[DD-PBE0 on HSE06 geometries] zincblende GaAs, Sn_Ga–O_As center, charge +1, spin 1/2, about C3v symmetry, nucleus: As with 4 Ga at 2.45 to 2.46 Å, 6.26 Å from the atom with the most spin, mean of 3 alike (remark: this charge is never the stable one; the isotropic part lacks core polarization): A_iso(⁷⁵As) = 19.9 MHz, ⁷⁵As anisotropic hyperfine constant b (A∥ = a + 2b) = 8.11 MHz
[HSE06 ΔSCF on r2SCAN geometries] monoclinic HfO2, Ta_Hf–S_O center, charge +1, on the O site with 3 Hf at 2.04 to 2.14 Å, atom: S with 1 Ta at 2.32 Å, 4 Hf at 2.40 to 3.21 Å and 8 O at 2.64 to 2.99 Å, part of the defect (remark: such values missed their lab check, which had only other elements): S 2p binding energy minus that of sulfur substituting for oxygen in charge state 0 = 0.50 eV
[r²SCAN] MgAl2O4 spinel in Fd-3m, Gd_Mg: QTAIM charge of the Gd atom with the defect in the +1 charge state = 2.15 e
[HSE06] oxygen vacancy in amorphous Al–Sn–Zn–O (Al:Sn:Zn = 1:2:4) (remark: a learned potential made the glass; probably too shallow; leaves out levels buried in the valence band): scatter (standard deviation) over sites of the occupied Kohn-Sham defect level, q = 0 = 0.26 eV